{"formula": "Mg2Rh5GaB2", "sg": "P4/mbm", "case": "C substituting for B, 1 in 8", "xc": "DFT-r2SCAN", "density of states within about 0.4 eV of the Fermi level [states/eV per atom]": 0.252}
{"formula": "Hf3SnSe6Te2", "sg": "Cm", "xc": "HSE06+D3(BJ)", "density of states within about 0.4 eV of the Fermi level [states/eV per atom]": 0.097}
{"formula": "Ti2Sn2SSe7", "sg": "P1", "xc": "DFT (LDA)", "density of states within about 0.4 eV of the Fermi level [states/eV per atom]": 0.424}
{"formula": "AgCu", "sg": "R-3m", "case": "Cu-site Ir, on 1 of 16 sublattice sites", "xc": "BEEF-vdW", "density of states within about 0.4 eV of the Fermi level [states/eV per atom]": 0.299}
{"formula": "IrPd3Ni4Si8", "sg": "Cm", "xc": "optPBE-vdW", "density of states within about 0.4 eV of the Fermi level [states/eV per atom]": 0.301}
{"formula": "In4N2AsSb", "sg": "Pmm2", "case": "As-site S, on 1 of 4 sublattice sites", "xc": "DFT-r2SCAN", "density of states within about 0.4 eV of the Fermi level [states/eV per atom]": 0.219}
{"formula": "Pd3In", "sg": "Pm-3m", "case": "Pd-site Sb, on 1 of 24 sublattice sites", "xc": "DFT-PBEsol", "density of states within about 0.4 eV of the Fermi level [states/eV per atom]": 0.478}
{"formula": "TiWSi", "sg": "Pnma", "case": "neutral Si monovacancy, 24 atoms/cell", "xc": "r2SCAN-L", "density of states within about 0.4 eV of the Fermi level [states/eV per atom]": 0.537}